DFT results

compound & system & functional & remark & result \\
\hline
otherwise H-passivated Si(110) surface & reaction Ge2H6(g) → Ge2H5* + H* (dissociative adsorption) at two bonded surface atoms (bare Si and bare Si), lateral cell area of 1.25 nm² & r2SCAN+rVV10 & not checked against measurements & adsorption energy before reaction (negative if bound) -0.54 eV; reaction energy (from the separated reactants to the product, at the best site found) -2.65 eV \\
α-cristobalite SiO2(101) with 4.9 single silanols per nm² & reaction O-H* + HfCp2Cl2 → O-Hf(C5H5)2Cl* + HCl (first ligand exchange), 1.63 nm² cell & r2SCAN+rVV10 & not checked against measurements & adsorption energy before reaction (negative if bound) -0.89 eV; reaction energy (from the separated reactants to the separated products) -0.25 eV; reaction energy (from the separated reactants to the separated products, at the best site found) -0.51 eV; reaction energy (from the separated reactants to the adsorbed products, before desorption) -0.75 eV; desorption energy of the gaseous product 0.51 eV \\